Formula, Space group, System, Theory, Remark, Result
reaction Rh(C2H4)2(acac)(g) → Rh(s) + 17/4 C(s) + CO2(g) + 15/4 CH4(g), -, acac: acetylacetonate, RPBE//rev-vdW-DF2, "this method missed its lab check, putting depositions too far uphill", "electronic energy change of the reaction, ΔE -3.81 eV; reaction free energy at 200 °C with each gas at 1 bar -6.25 eV; reaction free energy at 300 °C with each gas at 1 bar -6.71 eV; reaction free energy at 400 °C with each gas at 1 bar -7.15 eV"
wet chemical oxidation of the Si-Ge bond in SiGe (cluster model Si(GeH₃)F₂-GeH₃) by aqueous H₂O₂, -, "3 further explicit waters, etchant at 1 mol/L, multistep oxidation", LC-ωPBE-D3(BJ)/SMD//B3LYP-D4, this method missed its lab check; ωB97M-V's barriers for Ge and SiGe are far above those from measured etch rates, "Gibbs free energy barrier at 25 °C (largest rise from the reactants or any preceding minimum) 92.7 kJ mol⁻¹; log₁₀(k_TST/s⁻¹) per bond (25 °C, [etchant] = 1 M) -3.4"
the gas-phase ion-pair formation e⁻ + GeMe3(OH) → GeMe3⁺ + OH⁻ + e⁻, -, -, PBE0-D3(BJ)//ωB97X-D3(BJ), not checked against measurements, thermodynamic threshold (T = 0 K) 9.09 eV
NiAs-type NiBi, -, "(10-10) top surface, current along [-12-10], single crystal with fully diffuse surfaces", r²SCAN + a Boltzmann size-effect model, not checked against measurements; its bulk resistivity comes from a calculation that missed its lab check, resistivity of a 5 nm wide square wire at 295 K 27.7 μΩ·cm; resistivity of a 10 nm wide square wire at 295 K 18.4 μΩ·cm; resistivity of a 20 nm wide square wire at 295 K 13.7 μΩ·cm
V_O + Cl near the interface of a-Al₂O₃ on a-In₃GaZn₂O₈, -, 0.4 Å into the amorphous Al2O3 from interface 1, HSE06 hybrid DFT, one site in one model, "total spin magnetisation in charge state +1 0.00 Bohr magnetons; shortest bond length of the Cl atom, to Al, charge state +1 2.441 Å; IAO charge on the chlorine atom (q = +1) -0.17 e"
diamond cubic Si, "Fd3̄m, No. 227", "Ni–Al defect pair (Niᵢ–Al_Si), charge 0, spin 1/2, about Cs symmetry, nucleus: Si with 1 Ni at 2.31 Å, 3 Si at 2.34 to 2.37 Å and 1 Al at 2.56 Å, 2.31 Å from the atom with the most spin, mean of 2 alike", HSE06 hybrid DFT, -, N↑ − N↓ in the atom's Voronoi cell 0.075 electrons; s-projected spin magnetization within the atom's PAW sphere 0.001 electrons; Np↑ − Np↓ in the atom's PAW sphere 0.028 electrons
amorphous HfO2 with 6.7 OH per nm², -, "reaction O-H* + Hf(MeCp)2Me2 → O-Hf(MeCp)Me2* + MeCpH (Hf(MeCp)2Me2 = dimethylbis(methylcyclopentadienyl)hafnium), 1.19 nm² cell", optB88-vdW//r²SCAN+rVV10, r2SCAN+rVV10 missed its lab check on barriers; a lower path may exist; crowded by its periodic images; one patch of a glass that a learned potential made, surface reaction barrier starting from the adsorbed state 1.32 eV; energy of the transition state with respect to the separated reactants -0.21 eV
Cu(110) + 5.6 I/nm² (adsorbed on the bare surface), -, 0.72 nm² cell, rev-vdW-DF2//r²SCAN+rVV10, r2SCAN+rVV10 missed its lab check on level shifts, φ 4.53 eV; ΔΦ relative to the unmodified surface -0.19 eV